Simulation summary

- Sc5SbS4 (Immm): r²SCAN+rVV10 bulk modulus K 97 GPa
- Ca2Ni7 (R-3m): DFT (r2SCAN) bulk modulus K 122 GPa
- ordered Mg0.6Cd0.4Te (R3m): r²SCAN+rVV10 bulk modulus K 40 GPa
- YIn2S4 (R-3m): r²SCAN+rVV10 bulk modulus K 32 GPa
- ScCu3Al2 (P-3m1): DFT (r2SCAN) bulk modulus K 110 GPa
- CaYBiS4 (P2/m): r²SCAN+rVV10 bulk modulus K 52 GPa
- La17FeSn6O36 (P1): DFT (r2SCAN) bulk modulus K 85 GPa
- Pd8Zn2P (C2/m): DFT (r2SCAN) bulk modulus K 157 GPa
- tetragonal perovskite PbVO3: r²SCAN+U bulk modulus K 65 GPa
- CsMn2P2 (I4/mmm): DFT (r2SCAN) bulk modulus K 31 GPa
- K5AuCl4 (C2/m): r²SCAN+rVV10 bulk modulus K 19 GPa
- Tl3NdS3 (P21/m): r²SCAN+rVV10 bulk modulus K 22 GPa
- Ho2HgO4 (C2/m): DFT (r2SCAN) bulk modulus K 129 GPa
- Zr2PS2 (R-3m): r²SCAN+rVV10 bulk modulus K 52 GPa
- La4PdCu3 (Pmm2): DFT (r2SCAN) bulk modulus K 53 GPa
- InGa5N6 (P3m1): DFT (r2SCAN) bulk modulus K 184 GPa
- Ti7MoN8 (Fm-3m): DFT (r2SCAN) bulk modulus K 305 GPa
- phi-Mn3Al10: DFT (r2SCAN) bulk modulus K 102 GPa
- Ba2ZnGa (P21/m): DFT (r2SCAN) bulk modulus K 24 GPa
- Ga3O3N (R-3m): DFT (r2SCAN) bulk modulus K 213 GPa
- Ni2HfSi (P63/mmc): DFT (PBEsol) bulk modulus K 198 GPa
- Sc2PdAl (P4/mmm): DFT (r2SCAN) bulk modulus K 98 GPa
- Ta4Co5 (I4/mmm): DFT (r2SCAN) bulk modulus K 220 GPa
- Li2Mn5F12 (C2/m): r²SCAN+U bulk modulus K 93 GPa
- Ta6Ni16Ge7 (Fm-3m): DFT (r2SCAN) bulk modulus K 228 GPa
- Sc5SiS4 (I4/m): DFT (r2SCAN) bulk modulus K 98 GPa
- magnesium orthoarsenate (R-3m): DFT (r2SCAN) bulk modulus K 135 GPa
- Na2Ti2As2O (I4/mmm): DFT (r2SCAN) bulk modulus K 67 GPa
- InSbTe3 (R-3m): r²SCAN+rVV10 bulk modulus K 30 GPa
- GdCrTeO6 (P-31c): r²SCAN+U bulk modulus K 158 GPa
- La2NiBi (Pnma): DFT (r2SCAN) bulk modulus K 50 GPa
- Ru63Rh (Fmm2): DFT (r2SCAN) bulk modulus K 339 GPa